butanal adsorbed on amorphous SiO2 with 2.1 OSiMe3 and 2.1 OH per nm² (associative (non-dissociative) adsorption at 0.69 nm⁻²) was studied in HSE06-D3//r2SCAN+rVV10 (remark: not checked against measurements; one small patch, and a learned potential made the glass; the surface is metastable, as it has a lower form; at best metastable, as a reacted form is lower in r2SCAN+rVV10), where its adsorption energy (negative if bound) equals -0.66 eV.